First-principles data

orthorhombic TaBiS4 in Cmmm
functional: AM05
ΔH_f: -0.49 eV atom⁻¹

tetragonal BaTiO3 in P4mm, at 7.5 GPa
functional: HSE06
calculated direct gap E_g,dir: 3.568 eV
measured: BaTiO3 (tetragonal, P4mm) at ambient pressure: smallest direct gap = 3.05 eV (single crystal, 298 K, from k^2 extrapolation, optical absorption edge)

orthorhombic ReMo3S8 in Imm2, at 2 GPa
functional: PBE+D3(BJ)
average volume per atom: 16.6 Å3/atom

trigonal ScGa2InN4 in P3m1
functional: PBEsol
softest optical mode frequency at q = 0 (negative if unstable): 76.22 cm-1